First-principles data

- Sn₂RuHf₆ [P6̄2m]: DFT (r2SCAN) absorption of a small sphere in water (400 to 700 nm) 14 μm²/μm³, absorption of a small sphere in water (700 to 1350 nm) 5.3 μm²/μm³
- MnLa₆Sb₂ [P6̄2m]: r²SCAN+rVV10 states at the Fermi level 0.64 per eV per atom
- RhY₄Cl₅ [C2/m]: hybrid DFT (HSE06) calculated band gap 0.00 eV
- Sc₄AuC₂Bi [P6̄m2]: DFT (r2SCAN) calculated band gap 0.00 eV